Simulation summary

With GGA-PBE, we obtain for GaAl2BAs4 (Cm) (at 2 GPa) (remark: doubtful: the gap is so narrow that the bands may be crossed or inverted) a calculated bandgap energy of 0.1 eV. Calculations on Fe₃Co₃Ni₄ (P4mm) (uniaxially strained by +1% along [001]) with GGA-PBE yield an average lateral strain of -0.326 %.